Calculated properties

We ran DFT-HSE06 on a complex of a gallium dopant on a hafnium site and a gallium dopant on a hafnium site in ordered Hf₀.₅Zr₀.₅O₂ in Pc (polar orthorhombic phase, Hf and Zr in alternate (001) planes, charge -1, spin 1/2, about C1 symmetry, nucleus: Zr with 7 O at 2.03 to 2.29 Å, 2.19 Å from the atom with the most spin) (remark: this charge is never the stable one) and found that its Voronoi atomic spin population ρ is -0.009 electrons, its N_s↑ − N_s↓ in the atom's PAW sphere is -0.001 electrons and its d-projected spin magnetization within the atom's PAW sphere is -0.007 electrons.
We ran r²SCAN on HSE06 geometries on a platinum dopant on a silicon site in β-silicon carbide (3C polytype, charge 0, spin 1, about Cs symmetry, nucleus: C with 3 Si at 1.85 to 1.89 Å and 1 Pt at 2.04 Å, 2.04 Å from the atom with the most spin) (remark: the ground state is unsure) and found that its Voronoi atomic spin population ρ is 0.170 electrons.
When a palladium dopant on a tin site in rutile tin dioxide (charge -1, spin 1/2, about C2h symmetry, nucleus: Sn with 6 O at 2.05 to 2.09 Å, 3.68 Å from the atom with the most spin, mean of 2 alike) is calculated with DD-PBE0 on HSE06 geometries, the Voronoi atomic spin population ρ is 0.001 electrons.
When a complex of an aluminum dopant on a hafnium site and a tantalum dopant on a hafnium site in monoclinic hafnium oxide (charge +1, spin 1/2, about C1 symmetry, nucleus: Al with 6 O at 1.84 to 2.10 Å, part of the defect, 2.08 Å from the atom with the most spin) is calculated with DFT-HSE06 (remark: a lower, rearranged state exists), the Voronoi atomic spin population ρ is -0.008 electrons, the N_s↑ − N_s↓ in the atom's PAW sphere is -0.002 electrons, the p-orbital spin population in the atom's PAW sphere is -0.003 electrons and the d-projected spin magnetization within the atom's PAW sphere is -0.002 electrons.
When a complex of silver at a substitutional site and a hydrogen interstitial in silicon-I (charge 0, spin 1, about C3v symmetry, nucleus: Si with 3 Si at 2.32 to 2.33 Å and 1 Ag at 2.44 Å, with the most spin, mean of 3 alike) is calculated with DFT-HSE06 (remark: not fully relaxed), the Voronoi atomic spin population ρ is 0.302 electrons, the N_s↑ − N_s↓ in the atom's PAW sphere is 0.012 electrons, the p-orbital spin population in the atom's PAW sphere is 0.118 electrons and the d-projected spin magnetization within the atom's PAW sphere is 0.003 electrons.
We ran DD-PBE0 on HSE06 geometries on a complex of a niobium dopant on a zirconium site and a scandium dopant on a zirconium site in monoclinic zirconia (charge -1, spin 1/2, about C1 symmetry, nucleus: Zr with 7 O at 2.06 to 2.27 Å, 3.32 Å from the atom with the most spin) and found that its Voronoi atomic spin population ρ is 0.000 electrons.
We ran r²SCAN on HSE06 geometries on a complex of an oxygen dopant on a nitrogen site and an yttrium dopant on an aluminum site in wurtzite aluminum nitride in P6₃mc (charge 0, spin 1/2, about C1 symmetry, nucleus: Y with 4 N at 2.14 to 2.92 Å and 1 O at 2.22 Å, part of the defect, 2.99 Å from the atom with the most spin) (remark: this charge is never the stable one) and found that its Voronoi atomic spin population ρ is 0.225 electrons.
We ran PBEsol on HSE06 geometries on a titanium interstitial in zinc-blende gallium arsenide in F4̄3m (charge +2, spin 1, about C3v symmetry, nucleus: Ga with 4 As at 2.44 to 2.46 Å, 6.21 Å from the atom with the most spin, mean of 3 alike) and found that its Voronoi atomic spin population ρ is 0.002 electrons.